[DD-PBE0 on HSE06 geometries] alpha-quartz SiO2 in P3221, vacancy of Si, charge -1, spin 1/2, about C1 symmetry, nucleus: Si with 4 O at 1.61 to 1.64 Å, 1.64 Å from the atom with the most spin (remark: this charge is never the stable one; the isotropic part lacks core polarization): isotropic ²⁹Si hyperfine coupling a = 42.6 MHz, axial ²⁹Si hyperfine coupling b (A∥ = a + 2b) = -1.13 MHz
[DD-PBE0 on HSE06 geometries] 4H-carborundum, carbon divacancy (VC–VC), 4H polytype, charge -1, spin 1/2, on the quasi-cubic site of C and the quasi-cubic site of C, about C1 symmetry, nucleus: Si with 3 C at 1.88 to 1.89 Å, with the most spin (remark: the isotropic part lacks core polarization): isotropic ²⁹Si hyperfine coupling a = -389 MHz, axial ²⁹Si hyperfine coupling b (A∥ = a + 2b) = -43.7 MHz
[PBEsol on HSE06 geometries] c-elemental silicon, F–Au complex (F_i–Au_Si), charge +1, spin 1/2, about Cs symmetry, nucleus: Si with 4 Si at 2.34 to 2.35 Å, 3.72 Å from the atom with the most spin (remark: the isotropic part lacks core polarization): isotropic ²⁹Si hyperfine coupling a = -32.4 MHz, axial ²⁹Si hyperfine coupling b (A∥ = a + 2b) = -6.08 MHz
[r2SCAN on HSE06 geometries] β-trisilicon tetranitride, H–C complex (H_i–C_Si), charge 0, spin 1/2, about Cs symmetry, nucleus: Si with 4 N at 1.72 to 1.77 Å, 2.79 Å from the atom with the most spin, mean of 2 alike (remark: this charge is never the stable one; the isotropic part lacks core polarization): isotropic ²⁹Si hyperfine coupling a = -2.80 MHz, axial ²⁹Si hyperfine coupling b (A∥ = a + 2b) = -1.14 MHz